With Boltzmann equation in the hybrid HSE06+D3, we obtain for AgSe₆Br₂ (space group P1̄, #2) (remark: without scattering by spins, k-mesh untested) a lattice thermal conductivity anisotropy κ_max/κ_min at 300 K (HSE06) of 2.03, a phonon thermal conductivity κph at 300 K in the direction of poorest heat conduction, calculated with HSE06 of 0.62 W/m-K and an average κL at 300 K (HSE06, BTE) of 0.85 W/m-K. With the Bethe-Salpeter equation (on r2SCAN's bands), we obtain for Ba3Sc4O9 (space group R-3m) a S1 exciton binding energy (BSE) of 0.786 eV, an exciton singlet–triplet splitting of 76.9 meV, a f_osc (first bright exciton, optimal polarization) of 2.3 per nm³, a first bright exciton's total oscillator strength of 0.77 per nm³, an energy of the first non-dark singlet exciton relative to the lowest singlet of 166 meV and an E(first bright exciton) − E(S1) of 286 meV.